First-principles data

At the HSE06+D3 level, ordered Al₀.₅Ga₀.₅S (#8) shows a ρ of 3.016 g/cm^3, a mean nearest-neighbour distance of 2.299 Å, an a-axis length of 6.201 Å, a lattice constant b of 10.74 Å, a lattice constant c of 8.240 Å and a lattice parameter β (conventional cell) of 104.5 deg.
At the r2SCAN level, CoAlSn (#62) shows a ρ of 6.895 g/cm^3, a mean nearest-neighbour distance of 2.491 Å, an a-axis length of 8.101 Å, a lattice constant b of 4.140 Å, a lattice constant c of 5.877 Å and a mean distance d_avg of the 10 nearest atoms from the Sn site of 2.789 Å.
At the r2SCAN level, HfTiNi (#62) shows a ρ of 9.596 g/cm^3, a mean nearest-neighbour distance of 2.451 Å, an a-axis length of 6.377 Å, a lattice constant b of 4.209 Å, a lattice constant c of 7.351 Å and a mean first-shell distance at the Hf site of 2.571 Å.
At the HSE06 level, ordered Mg₁.₅Zn₀.₅AlPN₄ (#1) shows a ρ of 3.578 g/cm^3, a mean nearest-neighbour distance of 1.769 Å, an a-axis length of 5.028 Å, a lattice constant b of 5.576 Å, a lattice constant c of 6.063 Å and a mean distance d_avg of the 4 nearest atoms from the Al site of 1.902 Å.
At the r²SCAN+D3(BJ) level, Nb₂ZrSeTe₅ (#156) shows a ρ of 6.808 g/cm^3, a mean nearest-neighbour distance of 2.788 Å, an a-axis length of 3.728 Å, a lattice constant c of 20.15 Å and a mean distance d_avg of the 6 nearest atoms from the Nb site of 2.765 Å.
According to PBEsol, Y₄Hf₃ (#139) has a ρ of 8.059 g/cm^3, a mean nearest-neighbour distance of 3.217 Å, an a-axis length of 3.283 Å, a lattice constant c of 34.07 Å and a mean distance d_avg of the 12 nearest atoms from the Hf site of 3.242 Å.
At the r2SCAN level, CrPd₅Cu₂ (#139) (remark: not the ground state) shows a ρ of 10.55 g/cm^3, a mean nearest-neighbour distance of 2.648 Å, an a-axis length of 3.904 Å, a lattice constant c of 14.69 Å and a mean distance d_avg of the 12 nearest atoms from the Pd site of 2.716 Å.
At the PBEsol level, BaCdBiH (#129) shows a ρ of 7.625 g/cm^3, a mean nearest-neighbour distance of 2.838 Å, an a-axis length of 4.723 Å, a lattice constant c of 8.978 Å and a mean distance d_avg of the 4 nearest atoms from the H site of 2.676 Å.
At the r2SCAN level, Mg₆Zr₃Sc₅ (#38) (ordering with Amm2 symmetry, 50% of pairs unlike) shows a ρ of 3.271 g/cm^3, a mean nearest-neighbour distance of 3.137 Å, an a-axis length of 4.596 Å, a lattice constant b of 4.596 Å and a lattice constant c of 30.97 Å.
At the PBEsol level, La₃GdIn₄ (#123) shows a ρ of 7.494 g/cm^3, a mean nearest-neighbour distance of 3.318 Å, an a-axis length of 3.833 Å, a lattice constant c of 15.59 Å and a mean distance d_avg of the 8 nearest atoms from the Gd site of 3.235 Å.
According to r2SCAN, K₄Sn₄As₂BiSb (#107) has a ρ of 4.289 g/cm^3, a mean nearest-neighbour distance of 3.161 Å, an a-axis length of 7.664 Å, a lattice constant c of 14.66 Å and a mean distance d_avg of the 4 nearest atoms from the Sn site of 3.006 Å.
According to PBEsol, CrCo₄Rh₂Pd (#115) (remark: doubtful) has a ρ of 10.46 g/cm^3, a mean nearest-neighbour distance of 2.523 Å, an a-axis length of 3.616 Å, a lattice constant c of 7.283 Å and a mean distance d_avg of the 12 nearest atoms from the Co site of 2.563 Å.
At the r2SCAN level, Ta₂RhNi₈ (#12) shows a ρ of 11.82 g/cm^3, a mean nearest-neighbour distance of 2.494 Å, an a-axis length of 13.17 Å, a lattice constant b of 3.626 Å, a lattice constant c of 5.673 Å and a lattice parameter β (conventional cell) of 104.2 deg.
At the r2SCAN level, IrCoNi₂Al₄ (#107) shows a ρ of 8.139 g/cm^3, a mean nearest-neighbour distance of 2.468 Å, an a-axis length of 4.003 Å, a lattice constant c of 12.13 Å and a mean distance d_avg of the 14 nearest atoms from the Co site of 2.648 Å.
At the HSE06+D3 level, O2IF (Cc) shows a ρ of 4.560 g/cm^3, a mean nearest-neighbour distance of 1.809 Å, a lattice constant b of 5.844 Å, a lattice constant c of 5.570 Å, a lattice parameter β (conventional cell) of 105.3 deg and a mean distance d_avg of the 2 nearest atoms from the I site of 1.776 Å.
According to r2SCAN, Hf₂MoSiC₄ (#156) (ordering with P3m1 symmetry, 10% of pairs unlike) has a ρ of 8.030 g/cm^3, a mean nearest-neighbour distance of 2.023 Å, an a-axis length of 3.350 Å and a lattice constant c of 22.51 Å.
According to HSE06, VGaF₃ (#221) (biaxially strained by -1% in the (001) plane) has a ρ of 4.205 g/cm^3, a mean nearest-neighbour distance of 2.228 Å, a minimum first-shell distance around F of 2.052 Å, a maximum first-shell bond length around fluorine of 2.083 Å and a relative change in the (001) interplanar spacing of 0.470 %.
According to r2SCAN, Ba₂In₂P₂O (#139) has a ρ of 5.457 g/cm^3, a mean nearest-neighbour distance of 2.652 Å, an a-axis length of 4.662 Å, a lattice constant c of 16.30 Å and a mean distance d_avg of the 2 nearest atoms from the In site of 2.331 Å.
According to PBEsol, W2Mn4GeSi (P4/mmm) has a ρ of 11.77 g/cm^3, a mean nearest-neighbour distance of 2.496 Å, an a-axis length of 4.156 Å, a lattice constant c of 5.621 Å and a mean distance d_avg of the 14 nearest atoms from the W site of 2.690 Å.
According to r2SCAN, InAl₅AsSb₅ (#156) has a ρ of 4.410 g/cm^3, a mean nearest-neighbour distance of 2.637 Å, an a-axis length of 4.356 Å, a lattice constant c of 21.39 Å and a mean distance d_avg of the 4 nearest atoms from the As site of 2.574 Å.
According to r2SCAN, molybdenum(IV) oxide (#60) has a ρ of 6.542 g/cm^3, a mean nearest-neighbour distance of 1.989 Å, an a-axis length of 4.830 Å, a lattice constant b of 5.674 Å, a lattice constant c of 4.740 Å and a minimum Mo–neighbor distance d_min of 1.989 Å. When MoO2 (P21/c) is measured, the density is 6.47 g/cm³ (given as specific gravity).
At the PBEsol level, rock-salt terbium monotelluride (biaxially strained by +2% in the (110) plane) shows a ρ of 8.010 g/cm^3, a mean nearest-neighbour distance of 3.079 Å, a minimum first-shell distance around Te of 3.079 Å and a maximum first-shell bond length around tellurium of 3.135 Å.
At the PBEsol level, Nb5MoSi2 (P-4m2) shows a ρ of 8.083 g/cm^3, a mean nearest-neighbour distance of 2.571 Å, an a-axis length of 5.019 Å, a lattice constant c of 5.028 Å and a mean distance d_avg of the 14 nearest atoms from the Nb site of 2.919 Å.
At the HSE06+D3 level, Pb₄H₆Cl₁₀Si₄ (#2) (pressurized to 3 GPa) shows a ρ of 4.245 g/cm^3, a mean nearest-neighbour distance of 1.919 Å, a minimum first-shell distance around Pb of 1.739 Å, a maximum first-shell bond length around lead of 1.752 Å and a volumetric change of -23.76 %.
At the r2SCAN level, ordered Ti₀.₅Hf₂.₅Ta₂ (#123) shows a ρ of 13.84 g/cm^3, a mean nearest-neighbour distance of 2.943 Å, an a-axis length of 3.562 Å, a lattice constant c of 15.74 Å and a mean distance d_avg of the 8 nearest atoms from the Hf site of 2.971 Å.
At the r2SCAN level, Ga2AsSb (Amm2) shows a ρ of 5.419 g/cm^3, a mean nearest-neighbour distance of 2.514 Å, an a-axis length of 8.368 Å, a lattice constant b of 8.355 Å and a lattice constant c of 11.79 Å.
At the PBEsol level, YZrSbO₆ (#149) shows a ρ of 5.549 g/cm^3, a mean nearest-neighbour distance of 2.046 Å, an a-axis length of 5.354 Å, a lattice constant c of 4.796 Å and a mean distance d_avg of the 6 nearest atoms from the Y site of 2.298 Å.
At the HSE06 level, Pb2MgSe3 (Immm) shows a ρ of 7.059 g/cm^3, a mean nearest-neighbour distance of 2.868 Å, an a-axis length of 4.144 Å, a lattice constant b of 6.039 Å, a lattice constant c of 12.70 Å and a mean distance d_avg of the 6 nearest atoms from the Pb site of 3.056 Å.
According to r²SCAN+rVV10, NTe (#63) (initialized in the P21/c phase) has a ρ of 6.345 g/cm^3, an a-axis length of 3.289 Å and a lattice constant b of 10.69 Å.
At the PBEsol level, Cs₂RbCd₁₂As₉ (#65) shows a ρ of 6.175 g/cm^3, a mean nearest-neighbour distance of 2.851 Å, an a-axis length of 6.330 Å, a lattice constant b of 18.98 Å, a lattice constant c of 10.63 Å and a mean distance d_avg of the 9 nearest atoms from the Cd site of 3.031 Å.
At the HSE06 level, Cd₂ZnC₁₀N₄O₈H₁₄Cl₄ (#2) shows a ρ of 2.240 g/cm^3, a mean nearest-neighbour distance of 1.313 Å, an a-axis length of 6.661 Å, a lattice constant b of 8.315 Å, a lattice constant c of 10.63 Å and a mean distance d_avg of the 4 nearest atoms from the Zn site of 2.108 Å.
According to PBEsol, Y₃PbB (#221) has a ρ of 6.508 g/cm^3, a mean nearest-neighbour distance of 2.697 Å, an a-axis length of 4.982 Å and a mean distance d_avg of the 2 nearest atoms from the Y site of 2.491 Å.